{"compound": "WRu2Ge", "space_group": "P4/mmm", "method": "PET-OMat-S (machine-learned potential)", "bulk modulus [GPa]": 248}
{"compound": "orthorhombic Pb3CdSSe3", "space_group": "Imm2", "system": "+1% biaxial strain in the (001) plane, other dimensions held", "method": "rVV10", "lowest optical phonon at the zone centre (negative if imaginary) [cm⁻¹]": 17.78}
{"compound": "tetragonal Pb5C4Ge", "space_group": "I-4m2", "method": "PET-OMat-S (machine-learned potential)", "lowest optical phonon at the zone centre (negative if imaginary) [cm⁻¹]": 34.14}
{"compound": "rhombohedral ordered Sn0.125Ge0.625Si0.25", "space_group": "R3m", "method": "HSE06", "formation energy [eV per atom]": 0.06}
{"compound": "tetragonal ordered ZnS0.6Te0.4", "space_group": "I-4m2", "method": "revTPSS", "mean electron effective mass [electron masses]": 0.13}
{"compound": "hexagonal HfTi2", "space_group": "P-6m2", "method": "RPA@r²SCAN", "formation energy [eV per atom]": 0.08}
{"compound": "tetragonal CaSnTe2", "space_group": "P4/mmm", "system": "-4.5% biaxial strain in the (001) plane, other dimensions held", "method": "SOGGA11", "energy relative to the unstrained cell [meV/atom]": 65.02, "mean in-plane stress, positive in tension [GPa]": -8.045}
{"compound": "Fe3Si", "space_group": "Fm-3m", "system": "-2.4% uniaxial strain along [110]", "method": "MACE-MPA-0 (machine-learned potential)", "remark": "without LO-TO splitting", "highest zone-center phonon frequency [cm⁻¹]": 312}
{"compound": "tetragonal KAlTe2", "space_group": "I4/mcm", "method": "r²SCAN", "volume [Å³ per atom]": 32.8}
{"compound": "Co2AlSi", "space_group": "Fm-3m", "system": "+1.6% biaxial strain in the (110) plane, other dimensions held", "method": "vdW-DF2", "remark": "without LO-TO splitting", "highest zone-center phonon frequency [cm⁻¹]": 314}
{"compound": "monoclinic ordered AgTe0.5S1.5", "space_group": "Cc", "method": "PBEsol", "remark": "doubtful", "mean electronic relative permittivity": 12.44, "long-wavelength refractive index (mean over directions)": 3.527}
{"compound": "monoclinic ordered SrS0.8Se0.2", "space_group": "C2/m", "method": "MS0", "computed smallest direct gap [eV]": 3.304}
{"compound": "Pb2Cd2S3Te", "space_group": "Pm", "system": "+1.5% uniaxial strain along [010]", "method": "SevenNet-0 (machine-learned potential)", "energy relative to the unstrained cell [meV/atom]": 0.428, "uniaxial stress, positive in tension [GPa]": 0.283}
{"compound": "tetragonal ordered Sn0.3Si0.7", "space_group": "I-4m2", "system": "at 0.5 GPa", "method": "LAK", "density of states within about 0.2 eV of the Fermi level [states/eV per atom]": 0.085}
{"compound": "InAlPSb", "space_group": "P2221", "method": "PET-MAD-S 1.6 (machine-learned potential)", "volume [Å³ per atom]": 27.2}
{"compound": "Ca2Bi2O7", "space_group": "C2/m", "method": "PBEsol", "mean electron effective mass [electron masses]": 0.39}